Computed values

r2SCAN+U predicts that Mn2GaCrO6 [P1] (remark: without LO-TO splitting) has a top zone-centre optical mode of 660 cm⁻¹.
r²SCAN predicts that CaGeO3 [C2/c, #15] (remark: without LO-TO splitting) has a top zone-centre optical mode of 852 cm⁻¹.